DFT results

* boron nitride (BN) (F4̄3m), complex of a carbon-on-nitrogen substitution and a vacant nitrogen site, charge state +2, Cs symmetry: DFT-r2SCAN smallest bond length r(C–B) at the defect centre 1.479 angstrom, net μ_spin 0 μ_B